{"compound": "underdense amorphous InGaZnO4 of density 5.53 g/cm³", "system": "H atom (neighbours Zn at 1.66 Å (which has 3 O), Ga at 1.67 Å (3 O); nearest O at 2.80 and 2.83 Å) at an O vacancy holding one H (charge +1; as H on metal; the missing O was bonded to 1 Ga and 2 Zn; nearest metals Ga at 1.7 Å, Zn at 2.0 Å, Ga at 3.0 Å, Zn at 3.1 Å and Ga at 3.7 Å)", "method": "r²SCAN", "remark": "such values missed their lab check, which had only other elements; a learned potential made the glass", "²H NMR quadrupolar coupling parameter C_Q [MHz]": 0.077, "asymmetry parameter of the nuclear quadrupole interaction": 0.33}